Computed values

crystal & case & theory & remark & result \\
\hline
an O vacancy with 2 N in place of 2 O beside it near the interface of monoclinic HfO2(001) on amorphous SiO2 & 0.2 Å into the monoclinic HfO2 from interface 1 & hybrid DFT (HSE06) & one site in one model; involves a charge at which two N have bonded as N2 or its anion; the defect moves or rebonds away from this site & net spin moment (charge state +2) 0.00 μB \\
near-interface N dangling bond back-bonded to two Si and one Ga for Si$_3$N$_4$ on polar Al$_{0.25}$Ga$_{0.75}$N faces & a-Si$_3$N$_4$, 1.3 Å from interface 1 on metal-polar Al$_{0.25}$Ga$_{0.75}$N(0001) & hybrid DFT (HSE06) & one site in one model & net spin moment (charge state +1) 0.00 μB; length of the N atom's shortest bond, to Si (charge state +1) 1.724 Å; intrinsic atomic orbital (IAO) charge of the N atom (charge state +1) -0.99 e \\
In on Hf's site near the interface of amorphous HfO2 on amorphous InGa3Zn2O8 & 0.4 Å into the amorphous HfO2 from interface 1, at a site bonded to 6 O & hybrid DFT (HSE06) & one site in one model & net spin moment (charge state +1) 0.00 μB; length of the In atom's shortest bond, to O (charge state +1) 2.016 Å; intrinsic atomic orbital (IAO) charge of the In atom (charge state +1) 1.15 e \\
N at an O vacancy near the interface of amorphous Al$_2$O$_3$ with ZnO(11$\bar{2}$0) & a-Al$_2$O$_3$ side of interface 1, d = 0.5 Å & hybrid DFT (HSE06) & one site in one model; the defect moves or rebonds away from this site & net spin moment (charge state +5) 0.00 μB; length of the N atom's shortest bond, to O (charge state +5) 1.216 Å; intrinsic atomic orbital (IAO) charge of the N atom (charge state +5) 0.37 e \\
N dangling bond + F, backed by two Si, near the interface of Si$_3$N$_4$ on polar GaN faces & GaN(000$\bar{1}$)/a-Si$_3$N$_4$, N face, interface 2, distance 1.8 Å into a-Si$_3$N$_4$ & hybrid DFT (HSE06) & one site in one model & net spin moment (charge state 0) 0.00 μB; length of the F atom's shortest bond, to N (charge state 0) 1.440 Å; intrinsic atomic orbital (IAO) charge of the F atom (charge state 0) -0.22 e \\
As dangling bond (backed by one Al, one Ga and one In) with added O near the interface of Al$_2$O$_3$ on As-terminated In$_{0.5}$Ga$_{0.5}$As(001) & 0.8 Å from interface 2 on the In$_{0.5}$Ga$_{0.5}$As side, bottom As-terminated In$_{0.5}$Ga$_{0.5}$As(001) surface in contact with Al$_2$O$_3$ & hybrid DFT (HSE06) & one site in one model; the passivant also bonds to other atoms & net spin moment (charge state +1) 0.00 μB; length of the O atom's shortest bond, to Al (charge state +1) 1.711 Å; intrinsic atomic orbital (IAO) charge of the O atom (charge state +1) -0.84 e \\
Al-site In near the a-Al$_2$O$_3$/a-InGa$_3$Zn$_2$O$_8$ interface & at a depth of 4.8 Å in amorphous Al$_2$O$_3$ from interface 2, 5-fold coordinated by O & hybrid DFT (HSE06) & one site in one model & net spin moment (charge state 0) 0.00 μB; length of the In atom's shortest bond, to O (charge state 0) 2.018 Å; intrinsic atomic orbital (IAO) charge of the In atom (charge state 0) 1.35 e \\
a Si vacancy near the interface of SiO2 on 4H-SiC(1-100) & 1.0 Å into the 4H-SiC from interface 1, at a site bonded to 3 C + 1 O & hybrid DFT (HSE06) & one site in one model; the defect moves or rebonds away from this site & net spin moment (charge state +3) 1 μB; shortest distance across the vacancy, C-C (charge state +3) 1.33 Å; largest Hirshfeld spin of one atom, on C (charge state +3) 0.60 μB \\
N dangling-bond defect (two N–Ga back bonds, one N–Al) after F addition, in the interfacial region of Al$_2$O$_3$ on Al$_{0.25}$Ga$_{0.75}$N(0001) & interface 2 (Al$_2$O$_3$ on N-polar Al$_{0.25}$Ga$_{0.75}$N(000$\bar{1}$)), 1.3 Å into the Al$_{0.25}$Ga$_{0.75}$N & hybrid DFT (HSE06) & one site in one model & net spin moment (charge state 0) 0.00 μB; length of the F atom's shortest bond, to N (charge state 0) 1.443 Å; intrinsic atomic orbital (IAO) charge of the F atom (charge state 0) -0.20 e \\
interstitial H near the interface of Al2O3 on In-terminated InP(001) & 1.7 Å into the InP from interface 2, the lower cation-terminated (001) face of InP against Al2O3, bonded to 1 P at charge +1, bonded to 1 P at charge -1 & hybrid DFT (HSE06) & one site in one model & net spin moment (charge state +1) 0.00 μB; length of the H atom's shortest bond, to P (charge state +1) 1.408 Å; intrinsic atomic orbital (IAO) charge of the H atom (charge state +1) 0.00 e \\
S on O's site near the interface of amorphous HfO2 on monolayer MoS2 & 6.0 Å into the amorphous HfO2 from interface 1, at a site bonded to 3 Hf & HSE06+D3(BJ) & one site in one model & net spin moment (charge state +2) 0.00 μB; length of the S atom's shortest bond, to O (charge state +2) 1.716 Å; intrinsic atomic orbital (IAO) charge of the S atom (charge state +2) 0.05 e \\
substitutional C on an O site with added H near the amorphous HfO$_2$/amorphous In$_3$GaZn$_2$O$_8$ interface & a-In$_3$GaZn$_2$O$_8$ side of interface 1, d = 2.5 Å & hybrid DFT (HSE06) & one site in one model & net spin moment (charge state +2) 1 μB; largest Hirshfeld spin of one atom, on C (charge state +2) 0.44 μB \\
O interstitial near the amorphous HfO$_2$/amorphous InGaZnO$_4$ interface & 3.8 Å from interface 1 on the amorphous HfO$_2$ side, 3 Hf neighbours at q = +2, 1 Ga, 2 Hf and 1 In neighbours at q = -2 & hybrid DFT (HSE06) & one site in one model; the defect moves or rebonds away from this site & net spin moment (charge state +1) 1 μB; length of the O atom's shortest bond, to Hf (charge state +1) 2.034 Å; intrinsic atomic orbital (IAO) charge of the O atom (charge state +1) -0.78 e; largest Hirshfeld spin of one atom, on O (charge state +1) 0.82 μB \\
nearest-neighbor Cl_Se–Cl_Se pair on opposite sides of a free-standing 2H-WSe$_2$ monolayer & - & hybrid DFT (HSE06) & such sites, shapes and spins missed their lab check & net spin moment (charge +2) 0.0 μB; net spin moment (charge +1) 1 μB; net spin moment (charge 0) 0.0 μB; net spin moment (charge -1) 1 μB \\
single F atom on free-standing 1L h-BN with a single B vacancy rimmed by 3 substitutional O atoms & translocation transition state & rev-vdW-DF2 on r2SCAN+rVV10 geometries & bonds of the sheet break open & net spin moment 1 μB \\
H_i near the HfO$_2$/GaAs(001) interface with Ga termination & 0.1 Å into the amorphous HfO2 from interface 2, the lower cation-terminated (001) face of GaAs against HfO2, bonded to 1 O at charge +1, bonded to 1 Ga + 1 Hf at charge -1 & hybrid DFT (HSE06) & one site in one model; the H stays a proton, with its electrons on the stack's own atoms & net spin moment (charge state 0) 1 μB; length of the H atom's shortest bond, to O (charge state 0) 0.960 Å; intrinsic atomic orbital (IAO) charge of the H atom (charge state 0) 0.38 e; largest Hirshfeld spin of one atom, on Ga (charge state 0) 0.37 μB \\